Q: What does HSE06 hybrid DFT give for Au8In2Si (Cm)?
A: The calculated band gap is 0.0 eV.

Q: What does HSE06 hybrid DFT give for La2CoF8 (C2/m)?
A: The calculated band gap is 5.0 eV.

Q: What does r2SCAN meta-GGA give for Ge1 Nb1 Rh1 (P$\bar{6}$m2, #187)?
A: The calculated band gap is 0.0 eV.

Q: What does HSE06 hybrid DFT give for K2 Re3 S6 (C2/c, #15)?
A: The calculated band gap is 2.3 eV.

Task: estimate the HSE06 hybrid DFT result for Ag1 Ge2 Hf1 O7 (C2, #5).
Answer: calculated band gap 2.1 eV

Q: What does HSE06 hybrid DFT give for Li2 Na2 O6 Te1 Zn1 (C2, #5)?
A: The calculated band gap is 4.4 eV.

Q: What does HSE06 hybrid DFT give for C24H16Cd2N18 (P-1)?
A: The calculated band gap is 2.7 eV.

Task: estimate the r²SCAN+U result for Ca$_2$MnCr$_2$O$_8$·2H$_2$O (P$\bar{1}$, #2).
Answer: calculated band gap 0.8 eV

Q: What does GW (G0W0 from r²SCAN) give for palladium pyrophosphate (C2/c, #15)?
A: The calculated band gap is 3.0 eV.

Q: What does r2SCAN meta-GGA give for Ba2 Bi1 La1 O6 (P2$_1$/c, #14)?
A: The calculated band gap is 2.7 eV.
In experiments on Ba2 Bi1 La1 O6 (phase not stated), the optical gap is 1.77 eV (powder, diffuse reflectance).

Q: What does r2SCAN meta-GGA give for Pt5Sn (C2/m)?
A: The calculated band gap is 0.0 eV.

Q: What does HSE06 hybrid DFT give for AgCuF4 (C2/c)?
A: The calculated band gap is 1.2 eV.

Task: estimate the HSE06 hybrid DFT result for TaP2O7 (P21).
Answer: calculated band gap 1.7 eV

Task: estimate the r²SCAN+rVV10 result for Hf1 Nd2 Rb2 S6 (C2/m, #12) (remark: 4f levels left out).
Answer: calculated band gap 2.4 eV

Task: estimate the HSE06 hybrid DFT result for NaAg2SnCl8 (P2/m).
Answer: calculated band gap 0.4 eV

Q: What does HSE06 hybrid DFT give for Fe4 Se1 Te3 (P1, #1)?
A: The calculated band gap is 1.5 eV.

Q: What does HSE06 hybrid DFT give for orthorhombic perovskite terbium orthoferrite (remark: 4f levels left out)?
A: The calculated band gap is 3.6 eV.

Q: What does r2SCAN meta-GGA give for Ir1 O6 Sb1 Sr1 (P$\bar{3}$1c, #163)?
A: The calculated band gap is 0.3 eV.

Task: estimate the HSE06 hybrid DFT result for LaGeF7 (P21/c).
Answer: calculated band gap 8.9 eV

Task: estimate the HSE06 hybrid DFT result for iron antimonate (Cmmm, #65).
Answer: calculated band gap 3.2 eV

Q: What does HSE06 hybrid DFT give for C1 K1 Li1 N2 (P2/c, #13)?
A: The calculated band gap is 4.9 eV.

Q: What does HSE06 hybrid DFT give for Ca1 Mg1 Np2 O8 (Cmmm, #65)?
A: The calculated band gap is 3.2 eV.

Q: What does r²SCAN+U give for Ca1 Cl6 Cs2 Pu1 (Fm$\bar{3}$m, #225)?
A: The calculated band gap is 0.9 eV.

Q: What does r2SCAN meta-GGA give for H1 O2 Tl1 (Pmn2$_1$, #31)?
A: The calculated band gap is 0.4 eV.

Q: What does HSE06 hybrid DFT give for Ba2 S7 Ta2 (C2/m, #12)?
A: The calculated band gap is 2.8 eV.

Task: estimate the HSE06 hybrid DFT result for Sr2LaAgTe4 (P2/m).
Answer: calculated band gap 1.2 eV

Q: What does HSE06 hybrid DFT give for Ag1 Al1 O7 P2 (P2$_1$/c, #14)?
A: The calculated band gap is 5.3 eV.

Q: What does r²SCAN+rVV10 give for I4 Li1 Pu1 (P2/m, #10)?
A: The calculated band gap is 1.0 eV.

Task: estimate the r²SCAN+U+rVV10 result for Cl8 Cr1 K1 Sn2 (P$\bar{1}$, #2).
Answer: calculated band gap 2.1 eV

Q: What does HSE06 hybrid DFT give for In2 S3 Zr1 (P2$_1$/m, #11)?
A: The calculated band gap is 0.3 eV.

Task: estimate the HSE06 hybrid DFT result for C$_{14}$H$_{10}$BrF$_3$O$_4$ (P$\bar{1}$, #2).
Answer: calculated band gap 3.6 eV

Task: estimate the HSE06 hybrid DFT result for Br6 Li1 Na1 Th1 (P$\bar{3}$1c, #163).
Answer: calculated band gap 5.4 eV